Computed values

| Crystal | Symmetry | Functional | Remark | Electron band mass [m_0] |
|---|---|---|---|---|
| tetragonal Na₂ZnSiSe₄ | I4̄2m, #121 | N12 | doubtful | 0.43 |
| monoclinic AgGaP₂Se₄S₂ | C2, #5 | optB88-vdW | - | 0.21 |
| orthorhombic BaCa₂O₃ | Immm, #71 | MS1 | - | 0.63 |
| tetragonal Sr₂TeF₂ | I4/mmm, #139 | HLE17 | - | 1.55 |
| trigonal SnB₂O₃Br₂ | P31m, #157 | r2SCAN+rVV10 | - | 1.50 |
| cubic NaLi₂P | Fm3̄m, #225 | MS2 | - | 0.32 |
| orthorhombic Al₄AsBi₃ | Pmm2, #25 | HSE06 | - | 0.04 |
| trigonal Mg₇BeSe₈ | P3m1, #156 | mBEEF | - | 0.25 |
| tetragonal CaC₄S₄ | I4₁/amd, #141 | LDA | doubtful | 0.92 |
| tetragonal Pt₄SeS₃ | I4̄2m, #121 | HISS | - | 0.32 |
| trigonal KCu₃Se₂ | P3̄m1, #164 | mBJ | - | 0.53 |
| orthorhombic Al₄ZrTiO₁₀ | Amm2, #38 | LDA | - | 3.57 |